First-principles data

Crystal & Space group & Theory & Volume [Å³ per atom] \\
\hline
MoFe$_3$ & Fm$\bar{3}$m & PBEsol & 11.9 \\